DFT results

1. Fe₃PbTe₂ in P6₃/mmc: r²SCAN+rVV10 formation enthalpy 0.19 eV atom⁻¹